DFT results

* rutile GeO2 (P42/mnm) doped with Ti on 2.08% of the Ge sites (7.5×10²⁰ cm⁻³), periodic array of neutral dopants, at the undoped r2SCAN lattice, no spin-orbit coupling: r²SCAN (remark: not checked against measurements) band centre of the second-lowest Ti d impurity band in the conduction band above the VBM 3.35 eV, lowest energy of the second-lowest Ti d-like level lying in the conduction band, measured from the valence-band maximum 3.26 eV, highest energy of the second Ti d-like level from the bottom in the conduction band above the top of the valence band 3.43 eV, occupation of the second-lowest Ti d level in the conduction band 0.0 %, share on Ti of the second-lowest Ti d level in the conduction band 83 %
* 4H-SiC in P63mc, Al on Si's site next to Si on C's site, 4H polytype, charge 0, spin 1/2, on the quasi-cubic site of C and the quasi-cubic site of Si, about C3v symmetry, nucleus: C with 3 Si at 1.85 to 1.87 Å and 1 Al at 1.93 Å, 3.14 Å from the atom with the most spin, mean of 3 alike: r2SCAN on HSE06 geometries atomic spin population (Voronoi partitioning) 0.062 electrons
* rutile TiO2 in P42/mnm, Rh on Ti's site, charge +2, spin 3/2, about C2 symmetry, nucleus: Rh with 6 O at 1.82 to 1.97 Å, part of the defect and with the most spin: PBEsol on HSE06 geometries (remark: the ground state is unsure) atomic spin population (Voronoi partitioning) 1.192 electrons
* planar-constrained hexagonal h-Al0.75Sc0.25N doped with Hf on 6.25% of cation sites and charge-balanced by 2.08% cation vacancies, clamped to the wurtzite phase's (0001) plane at -1% biaxial strain, one quasi-random Al32Sc12Hf3N48 cell: r2SCAN+rVV10 mean Al charge state from Bader partitioning, positive for electron loss 2.52 e, mean Sc charge state from Bader partitioning, positive for electron loss 1.85 e, mean Hf charge state from Bader partitioning, positive for electron loss 2.33 e, mean N charge state from Bader partitioning, positive for electron loss -2.29 e
* TaN in P-62m, Si interstitial (Si_i): optB86b-vdW on r2SCAN geometries (remark: not checked against measurements; may not be converged with the cell's size; it pushes an atom of N off its site) heat of solution of Si from bulk silicon 6.35 eV
* Al7BN8 in Cm, Na on Al's site, an ordered alloy, on the 4b site with 4 N neighbours at a mean 1.90 Å: HSE (remark: a lower state may be missing) ZPL of the conduction-band-to-defect transition (initial charge state -1) 3.23 eV, Franck–Condon shift for electron capture at charge -1 0.81 eV, average phonon energy for electron capture in charge state -1 81 meV, lower limit on the Huang–Rhys factor for electron capture by a center of charge -1 10.0, classical electron capture barrier for charge state -1 1.80 eV, vertical emission energy for radiative electron capture by the -1 state 2.42 eV
* β-Si3N4(0001) with 6.0 OH and 6.0 NH per nm², surface O atom (bonded to Si, and to Zr of the adsorbate; accepting an H bond from N; level with the adsorbate-free surface's top heavy atom) beside intact adsorbed ZrCl4, coverage 0.67 per nm²: r2SCAN ΔSCF on r2SCAN+rVV10 geometries (remark: its lab check passed, but had no case like this; the surface is metastable, as it has a lower form; a bond of the surface opens) EB(O 1s) (adsorbate-free surface E_vac = 0, calibrated to one experimental line) 536.92 eV
* short-circuited Nb/o-Hf0.5Zr0.5O2/Nb heterostructure (polar Pca2_1 phase, all layers (001)-oriented), 8 cation planes thick, ordered alloy, bcc Nb strained to fit the film, abrupt single-domain model, polarization counted from cubic fluorite: r2SCAN+rVV10 (remark: the same calculation in HSE06 missed its lab check) electron barrier height for polarization directed away from the interface 1.39 eV, conduction-band offset from the electrode Fermi level (P toward the interface) 1.06 eV, hole barrier height for polarization directed away from the interface 3.22 eV, Schottky barrier for holes ΦBp (P toward the contact) 3.54 eV
* aqueous cleavage of the Si-O bond of Si(OH)3-OGe(OH)3 (a cluster model of SiGe's oxide) by OH⁻ with N(CH3)4⁺, 3 further explicit waters, etchant at 1 mol/L, its parts already together, associative path: r2SCAN-D4/SMD//B3LYP-D4 (remark: this method missed its lab check) Gibbs free energy of association of the separated reactants into the reactant complex at 25 °C -37.2 kJ mol⁻¹, Gibbs energy of activation for TS1 measured from the separated reactants (Si-O formation and H transfer, 25 °C) 8.1 kJ mol⁻¹, ΔGIM relative to the sum of the isolated reactants (adduct intermediate, T = 25 °C) -8.3 kJ mol⁻¹, Gibbs free energy change ΔG on going from the separated reactants to the second TS (Si–O scission) at 25 °C 7.9 kJ mol⁻¹, ΔG of the product complex vs. separated reactants (25 °C) -26.5 kJ mol⁻¹
* amorphous SiO2 with 4.1 OH per nm², Cl atom (in Cl4W; bonded to W; one of 4 alike) of the adsorbed product of the step O-H* + O-WCl5* → (O)2WCl4* + HCl (earlier: WCl6 binds at O-H and loses Cl as HCl), coverage 0.69 per nm²: r2SCAN ΔSCF on r2SCAN+rVV10 geometries (remark: not checked against measurements; one small patch, and a learned potential made the glass; the surface is metastable, as it has a lower form; the product may have lower forms) initial-state term of ΔEB(Cl 2p3/2) relative to Cl attached to W in WCl6 gas -0.52 eV
* bond scission step Si3H8* → SiH3SiH2SiH2* + H* on the Ni/Si-terminated (111) facet of NiSi at an initial coverage of 6.9 Cl* per nm², 1.16 nm² cell: r2SCAN+rVV10//rev-vdW-DF2 (remark: the same calculation in rev-vdW-DF2 missed its lab check on clean surfaces' barriers; an adsorbed state may be short-lived) activation energy (Ea) relative to the adsorbed reactant state 0.26 eV
* B substituting for Si at the coincidence interface of C54 TiSi2(001) with N-terminated wurtzite AlN(000-1), one solute atom per 0.79 nm², matched at 4:9 surface cells, rotated by 0.1°, AlN strained by 2.5% and 1.9%, with a the shortest axis and c the longest: RPBE (remark: the same calculation in r2SCAN missed its lab check; an idealized interface, with no sites tried inside the AlN; a lower, rearranged form isn't counted; the conductor would break within itself first; the fracture surfaces are metastable) change in Griffith work of interfacial separation per solute atom (Rice-Wang, negative if embrittling), solute on the TiSi2 fracture surface -0.18 eV